First-principles data

crystal & case & theory & remark & electron affinity [eV] \\
\hline
TiSeTe & sheet & GGA-PBE & doubtful & 5.19 \\
V$_{2}$SSe$_{3}$ & sheet & r²SCAN & doubtful & 5.24 \\
GeTe & sheet & vdW-DF-C09 & - & 3.45 \\
InGaS$_{2}$ & sheet & GGA-PBE & - & 4.46 \\
PdPtSe2S2 & sheet & GGA-PBEsol & - & 4.09 \\
GaSe & sheet, in-plane ε$_{xx}$ = ε$_{yy}$ = +1.2% & r²SCAN & - & 3.84 \\
CaI$_{2}$ & sheet & PW91 & - & 2.87 \\
GeBiSbTe4 & sheet, +3% uniaxial strain along a shortest lattice vector & r²SCAN & doubtful: the k-points may have missed a band edge, or a crossing of bands & 4.43 \\
CuF$_{2}$ & sheet & HSE & - & 4.97 \\
CuBr & sheet & HSE & - & 3.11 \\
Zn2PBr & sheet & r²SCAN & doubtful & 3.39 \\
HfS$_{2}$ & sheet & MS2 & - & 5.13 \\
WSSe & sheet, +2% uniaxial strain along the shortest lattice vector & r²SCAN & - & 3.93 \\
InS & sheet & WC & - & 4.36 \\
BiSbTe3 & sheet, +0.8% biaxial strain in its plane & PBE0@PBE & doubtful & 3.97 \\
Pb2SSe & sheet & GGA-PBE & doubtful & 3.17 \\